Task: estimate the GFN1-xTB (tight binding) result for ZrSi5N8 in Pm, no. 6.
Answer: lowest q = 0 optical phonon frequency ν_opt (minus sign if imaginary) 64.97 cm⁻¹

Task: estimate the SevenNet-0 (machine-learned potential) result for Na2CuSbO4 in P-6m2, no. 187.
Answer: lowest q = 0 optical phonon frequency ν_opt (minus sign if imaginary) -45.91 cm⁻¹

Task: estimate the PBEsol result for CsInO2 in P63/mmc, no. 194 (at 8 GPa).
Answer: lowest q = 0 optical phonon frequency ν_opt (minus sign if imaginary) 53.28 cm⁻¹, average ε∞ 4.680, static refractive index n(0) averaged over directions 2.163 and Δn (ne − no) -0.057

Q: What does CHGNet 0.3.0 (machine-learned potential) give for Ti2MnFe in P4/mmm?
A: The lowest q = 0 optical phonon frequency ν_opt (minus sign if imaginary) is 138.9 cm⁻¹.

Task: estimate the PBE result for Na2PtO2 in Immm, no. 71 (+1.5% strain applied along the [001] axis).
Answer: lowest q = 0 optical phonon frequency ν_opt (minus sign if imaginary) 113.6 cm⁻¹, average ε∞ 4.422 and static refractive index n(0) averaged over directions 2.103

Q: What does MACE-MPA-0 (machine-learned potential) give for BaSr2Zr3O9 in P-3m1, no. 164?
A: The lowest q = 0 optical phonon frequency ν_opt (minus sign if imaginary) is -134.8 cm⁻¹.

Q: What does PBEsol give for SnGe3 in P-4m2, no. 115?
A: The lowest q = 0 optical phonon frequency ν_opt (minus sign if imaginary) is 61.65 cm⁻¹.

Task: estimate the PET-OMat-S (machine-learned potential) result for Mn2OTe in Pmm2, no. 25 (remark: doubtful: it relaxed to a cell whose proportions differ from the given one's by over 8%).
Answer: lowest q = 0 optical phonon frequency ν_opt (minus sign if imaginary) 113.7 cm⁻¹

Q: What does optB88-vdW give for MgZnO2 in P-4m2, no. 115?
A: The lowest q = 0 optical phonon frequency ν_opt (minus sign if imaginary) is 195.0 cm⁻¹.

Task: estimate the PET-MAD-S 1.6 (machine-learned potential) result for AgAu3Cu2Sn2 in Pm, no. 6.
Answer: lowest q = 0 optical phonon frequency ν_opt (minus sign if imaginary) 31.02 cm⁻¹

Task: estimate the rev-vdW-DF2 result for Ga4As in P-43m, no. 215.
Answer: lowest q = 0 optical phonon frequency ν_opt (minus sign if imaginary) -53.42 cm⁻¹

Q: What does PBEsol give for θ-TaN in P-6m2, no. 187 ((0001) in-plane biaxial strain of +2.4%)?
A: The lowest q = 0 optical phonon frequency ν_opt (minus sign if imaginary) is 502.7 cm⁻¹.

Task: estimate the LDA result for GeSi3 in P3m1, no. 156 ((10-10) in-plane biaxial strain of +2%).
Answer: lowest q = 0 optical phonon frequency ν_opt (minus sign if imaginary) 88.97 cm⁻¹

Q: What does LDA give for LiZnP in F-43m, no. 216 (same cell size and shape as LiZnAs)?
A: The lowest q = 0 optical phonon frequency ν_opt (minus sign if imaginary) is 203.2 cm⁻¹.

Task: estimate the PBE result for B4P2AsSb in R3m.
Answer: lowest q = 0 optical phonon frequency ν_opt (minus sign if imaginary) 93.98 cm⁻¹

Task: estimate the PET-OMat-S (machine-learned potential) result for a two-dimensional crystal of NbS2 (under an in-plane biaxial strain of +3%).
Answer: lowest q = 0 optical phonon frequency ν_opt (minus sign if imaginary) 189.0 cm⁻¹